{"formula": "the aqueous oxidation of the Ge-Ge bond of Ge(OH)F2-GeH3 (a cluster model of germanium) by H2O2", "case": "3 further explicit waters, etchant at 1 mol/L, multistep oxidation", "xc": "ωB97M-V/SMD//B3LYP-D4", "remark": "this method missed its lab check", "electronic energy change from the isolated reactants to the product complex [kJ/mol]": -417.5}
{"formula": "NH4⁺-assisted Si–N cleavage by aqueous HF2⁻ in the Si(CH3)2(NH2)-NHSiH3 model of SiCN", "case": "3 additional explicit water molecules, 1 M preassociated etchant, associative pathway", "xc": "ωB97M-V/SMD//B3LYP-D4", "remark": "this method missed its lab check", "electronic energy change from the isolated reactants to the product complex [kJ/mol]": -77.0}
{"formula": "aqueous cleavage of the Si-O bond of Si(OH)F2-OH by F⁻ with NH4⁺", "case": "3 additional explicit water molecules, 1 M preassociated etchant, associative pathway", "xc": "ωB97M-V/SMD//B3LYP-D4", "remark": "this method missed its lab check", "electronic energy change from the isolated reactants to the product complex [kJ/mol]": -46.7}
{"formula": "aqueous cleavage of the Si-O bond of Si(CH=CH2)(OH)2-OSiH3 (a cluster model of a low-k film or a silane's monolayer) by water (helped by H3PO4)", "case": "associative pathway, 3 additional explicit waters, etchant concentration 1 mol/L", "xc": "ωB97M-V/SMD//B3LYP-D4", "remark": "this method missed its lab check", "electronic energy change from the isolated reactants to the product complex [kJ/mol]": -31.3}
{"formula": "Si–N bond scission in aqueous Si(OH)3-N(CH3)SiH3, a molecular model of SiCN, by H2O with the aid of H3PO4", "case": "associative pathway, 3 additional explicit waters, etchant concentration 1 mol/L", "xc": "ωB97M-V/SMD//B3LYP-D4", "remark": "this method missed its lab check", "electronic energy change from the isolated reactants to the product complex [kJ/mol]": -120.4}
{"formula": "cleavage of the Ga–N bond by aqueous HF2⁻ in the Ga(OH)F(H2O)-NHGa(OH)2(H2O) cluster model of GaN", "case": "1 M etchant, 3 more waters treated explicitly, bond from the metal to the incoming group forms first", "xc": "ωB97M-V/SMD//B3LYP-D4", "remark": "this method missed its lab check; includes the metal's uptake of water; the metal may hold too few waters; forms with a further bridge, which can be much lower, were left out", "electronic energy change from the isolated reactants to the product complex [kJ/mol]": -135.5}